DFT results

monoclinic HfO2 (P21/c, No. 14), Sc atom occupying a Hf lattice site adjacent to the H interstitial, charge -1, spin 1/2, about C1 symmetry, nucleus: Hf with 7 O at 2.09 to 2.24 Å and 1 H at 2.35 Å, with the most spin
functional: DD-PBE0 on HSE06 geometries
remark: this charge is never the stable one
net spin on the atom (in its Voronoi cell): 0.188 electrons